Simulation summary

MgCo6Si6 [P6/mmm] by GGA-PBE (remark: doubtful: it includes the strain energy of another functional's geometry) -> E<sub>form</sub> -0.34 eV/atom
AuNi3Sn4 [P2/m] by SevenNet-l3i5 (machine-learned potential) -> lowest zone-center optical phonon frequency (negative if imaginary) 37.61 1/cm